BaCuBSe3 [C2/m], at 4 GPa; hybrid DFT (HSE06); a 11.46 angstrom; b 6.777 angstrom; c lattice constant 7.907 angstrom; ρ 5.515 g/cm³; average nearest-neighbour interatomic distance 2.213 angstrom; shortest bond length from Ba to its first coordination sphere 3.239 angstrom
CaSbSn2 [P4/mmm, no. 123], (001) biaxial strain, ε = -1.5%; DFT (r2SCAN); a 4.571 angstrom; c lattice constant 5.102 angstrom; ρ 6.219 g/cm³; average nearest-neighbour interatomic distance 3.232 angstrom; shortest bond length from Ca to its first coordination sphere 3.232 angstrom; longest Ca–neighbour distance in the first coordination sphere 3.425 angstrom
AlB4N3P2 [Imm2, no. 44]; DFT (PBEsol); a 2.981 angstrom; b 14.79 angstrom; c lattice constant 4.185 angstrom; ρ 3.135 g/cm³; average nearest-neighbour interatomic distance 1.710 angstrom
CaMg3O4 [Cmmm, no. 65]; hybrid DFT (HSE06); a 6.190 angstrom; b 8.740 angstrom; c lattice constant 3.087 angstrom; ρ 3.519 g/cm³; average nearest-neighbour interatomic distance 2.148 angstrom; average distance from Mg to its 6 nearest neighbors 2.161 angstrom